[DFT-r2SCAN] rhombohedral TiMo6S8 (space group No. 148): largest atomic moment = 1.17 μB, magnetisation = 0.00 T, size of the spin polarisation at Fermi level = 0.00 %, lead of parallel spins over the best other order = -11 meV per magnetic atom
[DFT-r2SCAN] Y4AgGa3 (space group C2/m) (remark: the magnetic order is undecided): largest atomic moment = 0.05 μB, magnetisation = 0.03 T, size of the spin polarisation at Fermi level = 43 %
[DFT-r2SCAN] zinc-blende FeAs: largest atomic moment = 3.23 μB, magnetisation = 0.00 T, size of the spin polarisation at Fermi level = 0.00 %, lead of parallel spins over the best other order = -334.1 meV per magnetic atom; vs measured: FeAs (MnP type, Pnma): ordered moment 0.51 μB (for Fe, double helix)
[DFT-PBEsol] orthorhombic TiCrPt4 (space group No. 47): largest atomic moment = 2.12 μB, magnetisation = 0.00 T, size of the spin polarisation at Fermi level = 0.00 %, lead of parallel spins over the best other order = -160 meV per magnetic atom
[DFT-r2SCAN] cubic FeN2 (space group No. 205): largest atomic moment = 1.87 μB, magnetisation = 0.87 T, size of the spin polarisation at Fermi level = 44 %, lead of parallel spins over the best other order = 7 meV per magnetic atom
[DFT-r2SCAN] Y2Cr3Sn5 (space group P4/mnc): largest atomic moment = 3.61 μB, magnetisation = 0.00 T, size of the spin polarisation at Fermi level = 0.00 %, lead of parallel spins over the best other order = -95 meV per magnetic atom
[r2SCAN+U+rVV10] monoclinic Co2In2ZrTeO10 (space group No. 14) (remark: the magnetic order is undecided): largest atomic moment = 2.58 μB, magnetisation = 0.00 T, lead of parallel spins over the best other order = -3.2 meV per magnetic atom
[DFT-r2SCAN] rhombohedral Cr5Ge (space group No. 166): largest atomic moment = 2.93 μB, magnetisation = 0.00 T, size of the spin polarisation at Fermi level = 0.00 %
[DFT-r2SCAN] tetragonal ZrCo3Rh4 (space group No. 139): largest atomic moment = 2.25 μB, magnetisation = 0.84 T, size of the spin polarisation at Fermi level = 45 %, lead of parallel spins over the best other order = 36 meV per magnetic atom
[DFT-r2SCAN] monoclinic Ni6Ir (space group No. 5): largest atomic moment = 0.88 μB, magnetisation = 0.80 T, size of the spin polarisation at Fermi level = 61 %, lead of parallel spins over the best other order = 21 meV per magnetic atom
[r2SCAN+rVV10] trigonal HfTi2Nb5Se12 (space group No. 150) (remark: the magnetic order is undecided): largest atomic moment = 0.73 μB, magnetisation = 0.05 T, size of the spin polarisation at Fermi level = 45 %, lead of parallel spins over the best other order = 0.0 meV per magnetic atom
[r2SCAN+U] Ni2Ge3O6(CO3)2 (space group C2/m): largest atomic moment = 1.68 μB, magnetisation = 0.00 T, lead of parallel spins over the best other order = -14 meV per magnetic atom
[DFT-r2SCAN] hexagonal Zr2FeN (space group No. 194): largest atomic moment = 2.34 μB, magnetisation = 0.23 T, size of the spin polarisation at Fermi level = 16 %, lead of parallel spins over the best other order = 21 meV per magnetic atom
[r2SCAN+U] trigonal MnFeZr2O5N (space group No. 157): largest atomic moment = 4.05 μB, magnetisation = 0.00 T, lead of parallel spins over the best other order = -187 meV per magnetic atom
[DFT-HSE06] cubic Sr2GaRuO6 (space group No. 221): largest atomic moment = 1.53 μB, magnetisation = 0.15 T, lead of parallel spins over the best other order = -81 meV per magnetic atom
[DFT-r2SCAN] orthorhombic LuFeBC (space group No. 26): largest atomic moment = 2.02 μB, magnetisation = 0.48 T, size of the spin polarisation at Fermi level = 26 %, lead of parallel spins over the best other order = 33.2 meV per magnetic atom
[DFT-r2SCAN] Mn2Pd2ZnAl (space group P4/mmm): largest atomic moment = 4.02 μB, magnetisation = 1.13 T, size of the spin polarisation at Fermi level = 11 %, lead of parallel spins over the best other order = 9 meV per magnetic atom
[r2SCAN+U] orthorhombic CuMoO4 (space group No. 63): largest atomic moment = 0.70 μB, magnetisation = 0.00 T, lead of parallel spins over the best other order = -4 meV per magnetic atom
[DFT-HSE06] orthorhombic MnAl2BO6 (space group No. 62): largest atomic moment = 3.24 μB, magnetisation = 0.00 T, lead of parallel spins over the best other order = -2 meV per magnetic atom
[DFT-HSE06] LiMn6O12 (space group P2/m) (remark: the magnetic order is undecided): largest atomic moment = 3.24 μB, magnetisation = 0.47 T
[DFT-r2SCAN] orthorhombic NbCoB (space group No. 62) (remark: the magnetic order is undecided): largest atomic moment = 0.33 μB, magnetisation = 0.13 T, size of the spin polarisation at Fermi level = 12 %, lead of parallel spins over the best other order = 1 meV per magnetic atom
[r2SCAN+U] Ba2BiCoO5 (space group P21): largest atomic moment = 2.72 μB, magnetisation = 0.00 T, lead of parallel spins over the best other order = -4 meV per magnetic atom
[r2SCAN+U] MnTi2GeO6 (space group P-3): largest atomic moment = 4.15 μB, magnetisation = 0.00 T, lead of parallel spins over the best other order = -35 meV per magnetic atom
[DFT-r2SCAN] Y7B (space group Amm2) (remark: the magnetic order is undecided): largest atomic moment = 0.45 μB, magnetisation = 0.21 T, size of the spin polarisation at Fermi level = 4 %, lead of parallel spins over the best other order = 2 meV per magnetic atom